First-principles data

| crystal | space group | theory | formation energy [eV atom⁻¹] |
|---|---|---|---|
| orthorhombic SrMgAl2Sn | Imm2, orthorhombic | r²SCAN | -0.32 |
| monoclinic Sr4Pt2Bi5 | P2/m, monoclinic | r2SCAN+rVV10 | -0.81 |